We ran PET-OMat-S (machine-learned potential) on Eu₂Co₃RuSi₄ [C222] (+1% axial strain in the [010] direction) and found that its volume is 16 Å³/atom.